Computed values

Q: What does rVV10 give for Ag₂Au₃CaMg (C2, No. 5) (remark: doubtful: it includes the strain energy of another functional's geometry)?
A: The E_mix (ref. CaMgAg₅ and CaMgAu₅, both I4̄m2) is -48.35 meV per atom.